DFT results

crystal; space group; case; functional; remark; result
amorphous indium zinc oxide with an atomic In:Zn ratio of 1:2; -; "O atom (bonded to 1 In and 3 Zn; 3.62 Å from the defect) at interstitial H (charge +1; as a hydroxyl; nearest metals Zn at 2.5 Å, In at 2.5 Å, In at 2.7 Å, In at 2.7 Å and In at 2.8 Å)"; HSE06 on r²SCAN geometries; "such values missed their lab check; a learned potential made the glass"; C_Q(¹⁷O) -4.61 MHz
Al segregant at the N-terminated Mo(110)/TiN(111) coincidence interface; -; 1 solute per 0.98 nm², 14:13 surface unit cell match, twist angle 0.8°, TiN strain 0.2% and -2.7%; RPBE; "the same calculation in r2SCAN missed its lab check; an idealized interface, with no sites tried inside the TiN; the fracture surfaces are metastable"; Rice-Wang ΔW_sep per solute, solute retained on the cleaved TiN surface (< 0 embrittling) -1.27 eV
Mo; Im-3m, no. 229; strained along the (111) plane normal, no lateral cell relaxation; r2SCAN; past the first instability in r2SCAN; "tensile stress (true) at 15% extension 35.1 GPa; tensile stress (true) at 18% extension 38.0 GPa; tensile stress (true) at 21% extension 40.6 GPa; tensile stress (true) at 24% extension 42.7 GPa; tensile stress (true) at 27% extension 44.2 GPa; tensile stress (true) at 30% extension 45.3 GPa"
gas-phase silylation MoH2Cp2 + SiH4 → MoH(SiH3)Cp2 + H2; -; -; transition-state theory with Eckart tunneling on ωB97M-V//ωB97X-D3(BJ); not checked against measurements; "log10 k at 100 °C (high-pressure limit, k in cm³ molecule⁻¹ s⁻¹) -42.9; log10 k at 200 °C (high-pressure limit, k in cm³ molecule⁻¹ s⁻¹) -36.8; log10 k at 300 °C (high-pressure limit, k in cm³ molecule⁻¹ s⁻¹) -32.8; log10 k at 400 °C (high-pressure limit, k in cm³ molecule⁻¹ s⁻¹) -29.9"
gas-phase reaction HfCl₄ + CH₃OH → Hf(CH₃O)Cl₃ + HCl; -; -; ωB97X-D3(BJ); -; "first reactant's reacting Hf–Cl bond length 2.31 Å; Mayer bond order (MBO) of the reactive Hf–Cl bond in the first reactant 1.17; Hirshfeld charge of Hf in the first reactant 0.66 e; d(H–O) of the reacting bond in the second reactant 0.96 Å; Mayer bond order of the reacting H-O bond in the second reactant 0.98"
a free-standing (101) film of 4 cation layers cut from anatase (I41/amd) TiO2; -; at -2% biaxial strain, bare; one-shot HSE06 on r²SCAN+rVV10 orbitals and geometries; "not checked against measurements; one-shot gaps come out too wide in this compound; the k-mesh can miss a band edge"; "average electron affinity (EA) of the top and bottom surfaces 4.03 eV; computed VBM–CBM gap (counting any surface states) 4.37 eV"
CW; P-6m2, no. 187; migration of the Cu interstitial; r2SCAN; -; "Bader charge on Cu at the saddle point -0.13 e; magnetic moment of Cu at the transition state 0.0 μ_B; relaxation volume at the saddle point 13.9 Å^3; d_min(Cu-C) at the TS 1.85 Å; d_min(Cu-W) at the TS 2.22 Å"
non-crystalline Al₂O₃ with 7.2 surface OH groups per square nanometer; -; "reaction [C6H5S]* + MoCl5 → Cl* + [C6H5S]MoCl4 at a full inhibitor layer of benzenethiol (bound by PhSH + OH* → C6H5S* + H2O; 2.7 per nm²), 1.11 nm² periodic slab, gas held at 10 Pa"; transition-state theory on rev-vdW-DF2//r²SCAN+rVV10; "not checked against measurements; a higher saddle may lie on the way; a lower path may exist; from a constrained structure, not a true saddle; in the adsorbed product the ligand only bridges to the surface; one patch of a glass that a learned potential made; the slab has a lower form; the top may be a constrained point on the way into the layer; with estimated vibrations"; "log10 of net reaction events per site per second at 250 °C, disregarding competing reactions 2.8; log10 of net reaction events per site per second at 400 °C, disregarding competing reactions 2.1; log10 of net reaction events per site per second at 550 °C, disregarding competing reactions 1.6"
polar orthorhombic (Pca21) Hf0.5Zr0.5O2 with Al on 6.25% of the cation sites, compensating vacancies on 1.56% of the O sites and uncompensated vacancies on 3.12% of the O sites; -; stress-free, one quasi-random Hf15Zr15Al2O61 cell, single domain, axis 1 the long one and 3 along the polarization as counted from fluorite; r²SCAN+rVV10; not checked against measurements; substrate-clamped piezoelectric response d33,f along c -4.62 pm/V
[Ag(C₂H₇NO)(H₂O)]⁺ in aqueous solution; -; "distorted T-shaped, singlet, ligand bound by 1 alcohol OH and 1 amine N, protonated at coordinated alcohol O; ligand, in any protonation state: ethanolamine"; B3LYP-D4/C-PCM with no outer waters; -; maximum harmonic vibrational wavenumber 3817 cm⁻¹
gas-phase reaction SiCl4 → SiCl3 + Cl; -; -; PBE0-D3(BJ); -; "reaction enthalpy ΔrH at T = 298 K 443.7 kJ mol⁻¹; ΔS_reaction (T = 298 K, P = 1 bar) 153 J/(mol K)"
baddeleyite-type HfO₂; -; N–Si complex (Nᵢ–Si_Hf), q = +1; r2SCAN; such values missed their lab check; "ΔEB(O 1s) w.r.t. perfect bulk (initial-state approx., 1 atom, 3.9 Å from defect center) 0.05 eV; ΔEB(O 1s) w.r.t. perfect bulk (initial-state approx., 1 atom, 4.0 Å from defect center) 0.20 eV; ΔEB(O 1s) w.r.t. perfect bulk (initial-state approx., 1 atom, 4.3 Å from defect center) 0.44 eV"
reaction between surface-bound SiF and H that leaves HF and Si adsorbed on a δ-Ni₂Si(100) surface terminated by nickel (Miller indices for b < a < c); -; -; optB88-vdW//rev-vdW-DF2; the same calculation in rev-vdW-DF2 missed its lab check; activation energy relative to the separately adsorbed reactants 1.83 eV
reaction Ru(EtCp)(dmpd)(g) + 7 N2H4(g) → Ru(s) + 14 HCN(g) + 17 H2(g); -; dmpd: 2,4-dimethylpentadienyl; rev-vdW-DF2; this method missed its lab check, putting depositions too far uphill; "E_elec(products) − E_elec(reactants) 17.54 eV; reaction free energy at 200 °C with each gas at 1 bar -2.52 eV; reaction free energy at 300 °C with each gas at 1 bar -5.73 eV; reaction free energy at 400 °C with each gas at 1 bar -9.00 eV"
bare TiN(100); -; "surface Ti atom (bonded to H and 5 N; 0.1 Å below the adsorbate-free surface's top heavy atom; one of 2 alike) beside intact adsorbed Si2H6, coverage 0.86 per nm²"; r²SCAN+rVV10; -; "internuclear distance of the titanium-hydrogen bond 1.95 Å; distance from Ti to its nearest bonded N neighbour 2.03 Å; length of the longest titanium–nitrogen bond 2.22 Å"
cleavage of the InH₂–AsH₃ bond in gas-phase InH₂(AsH₃); -; -; B2GP-PLYP-D3(BJ)//ωB97X-D3(BJ); not checked against measurements; 0 K bond dissociation energy 0.32 eV
Au₂Y; I4/mmm, no. 139; -; r²SCAN with spin–orbit coupling + Boltzmann transport; the same calculation in r2SCAN missed its lab check; "λa at 295 K, electron mean free path from (ρλ)_a/ρph,a 12.6 nm; electron mean free path λ along c at 295 K, from the ρλ product and the phonon-limited resistivity 13.9 nm; current-weighted electron mean free path along the a axis at 295 K 13.6 nm; current-weighted electron MFP along c at 295 K 14.6 nm"
Al₂O₃/GaN(0001) interface; -; "O vacancy (charge +2; 0.8 Å into the amorphous Al2O3 from the interface at the Ga face (0001) of GaN; nearest its centre are O at 1.5 Å, Al at 1.8 Å and O at 1.9 Å) in a stack"; PBEsol on HSE06 geometries; "atoms' shifts narrowly missed their lab check; one small model of the interface; the glass has partly ordered; includes a wider rearrangement of the stack"; "change in initial-state O 1s binding energy caused by the defect at one atom 1.5 Å from its centre 1.81 eV; change in initial-state Al 2p binding energy caused by the defect at one atom 1.8 Å from its centre 0.63 eV; change in initial-state O 1s binding energy caused by the defect at one atom 1.9 Å from its centre -0.05 eV; change in initial-state Ga 2p binding energy caused by the defect at one atom 2.2 Å from its centre 1.68 eV; change in initial-state Al 2p binding energy caused by the defect at one atom 2.3 Å from its centre 0.75 eV; change in initial-state N 1s binding energy caused by the defect at one atom 2.9 Å from its centre 1.01 eV"
amorphous SiO2 of low density; -; one Kr atom, at one cell's bottleneck, in a ring of 8 Si and 8 O atoms, centred 2.36 Å from the nearest atom of the undisturbed glass, closest contact Kr to O 2.78 Å; r²SCAN+rVV10; the glass is a bond-switching model; "hopping distance for the barrier crossing 5.1 Å; maximum net displacement of a glass atom in the jump over the barrier 0.8 Å; saddle-point energy of that single hop relative to its higher-energy endpoint (lower-precision settings) 0.67 eV; migration energy Em for that individual jump from its deeper side, computed with coarser settings 1.23 eV"
gas-phase dissociation Ta(NtBu)(NEtMe)⁻ → Ta(NtBu) + NEtMe⁻; -; -; ωB97M-V//ωB97X-D3(BJ); not checked against measurements; ΔE_diss(0 K) 3.79 eV
bare hexagonal La2O3(0001); -; -; r²SCAN+rVV10; a thin slab's edges, which may be those of its other face; "EV relative to E_vac -5.74 eV; conduction-band minimum (CBM) referenced to vacuum -1.34 eV"
CH3CH adsorbed on Si-terminated TaSi2(10-12); -; -; rev-vdW-DF2; -; "net charge of the adsorbed species by Bader analysis -1.03 e; work function shift on adsorption at 1 adsorbate per 1.53 nm² -0.13 eV; upper end of the adsorbate's harmonic vibrational spectrum 2978 cm⁻¹"
gas-phase dissociation Cu(CO)⁻ (in loosely held pieces) → Cu⁻ + CO; -; -; ωB97M-V//ωB97X-D3(BJ); "not checked against measurements; a ground state's spin is unsure"; ΔE_diss(0 K) 0.06 eV
chlorine adatom on a clean platinum (111) surface; -; adsorbate surface density 0.94 × 10¹⁸ m⁻²; RPA@PBEsol//r²SCAN+rVV10; not checked against measurements; E_ads (negative for stable adsorption) -2.45 eV